According to GGA-PBE, monoclinic In$_2$AlGaAs$_4$ (Pm) (biaxial ε$_∥$ = +2.25%, (010) plane) has a longest distance from In to its first shell of neighbours of 2.712 Å and a strain normal to the (010) plane of -1.325 %. At the GGA-PBEsol level, cubic hafnium pyrovanadate (Pa$\bar{3}$) (ε$_{biax}$ = +2.4% in the (111) plane, all other strains zero) shows an energy relative to the unstrained cell of 11.55 meV/atom and a mean in-plane stress, positive in tension of 4.783 GPa.